Computed values

monoclinic ordered Rb₀.₅Na₀.₅O₃ (C2/m, No. 12)
functional: r2SCAN
mean bond length between the Na site and its 14 nearest neighbours: 2.793 Å